Computed values

- TiHO [No. 59]: r2SCAN, for the best-conducting or the mean polarisation energy of the lowest plasmon for the best-conducting or the mean polarisation 3.04 eV
- LiHgS [I4/mmm]: vdW-DF-cx density 4.36 g/cm³, energy above competing phases 120 meV/atom
- Sc3HfSe5 [No. 8]: r2SCAN+rVV10 density 6.04 g/cm³, energy above competing phases 70 meV/atom, cohesive energy 5.42 eV/atom, states at Fermi level 0.48 per eV per atom
- In2SiS3 [No. 2]: r2SCAN+rVV10 with independent particles and HSE06's gap, at long wavelengths long-wave birefringence by independent particles 0.309, long-wave refractive index by independent particles 2.84